Calculated properties

We ran r2SCAN+rVV10 on LiCuGaAlS4 (space group P2221) and found that its volume is 18.8 Å^3/atom.
We ran r2SCAN+D4 on Ta3Se2 (space group I4/mmm) and found that its theoretical density is 11.84 g/cm3, its energy above the convex hull of competing phases is 38 meV per atom and its total DOS at the Fermi energy is 0.35 per eV per atom.
When Rb2Zr6O6N3 (space group P63/mcm) is calculated with r²SCAN, the formation enthalpy is -2.59 eV atom⁻¹.
We ran GGA-PBEsol on Sc2AsSe (space group R-3m) and found that its shear modulus is 57 GPa and its Young's modulus (Y) is 141 GPa.
We ran r²SCAN on Pd4HgZn2Bi (space group I4/mmm) and found that its net magnetization is 0.00 Bohr magnetons per atom.
We ran r²SCAN on Ga3La4 (space group I-43d) and found that its theoretical density is 6.14 g/cm3, its energy above the convex hull of competing phases is 78 meV per atom, its cohesive energy of the solid is 4.00 eV atom⁻¹ and its total DOS at the Fermi energy is 0.88 per eV per atom.
We ran r2SCAN+rVV10 on CdSeS (space group P213) and found that its net magnetization is 0.00 Bohr magnetons per atom.
When a (101)-oriented GaCuLi4Se4 surface (space group P21/m) is calculated with r²SCAN, the surface energy is 0.30 J/m2.
We ran r²SCAN on a (010)-oriented IrGaO4 surface (space group Cmmm) and found that its work function is 6.69 eV.
We ran r2SCAN+rVV10 on Rb11Cu4Nb5Te20 (space group P1) and found that its net magnetization is 0.00 Bohr magnetons per atom.
When In2SeS (space group R3m) is calculated with HSE, the theoretical direct gap Eg^dir is 1.37 eV and the theoretical band-gap energy (incl. SOC) is 1.36 eV.
When Mg9Ni4Cu5Sb9 (space group I-4m2) is calculated with r2SCAN+rVV10, the compression modulus is 86 GPa.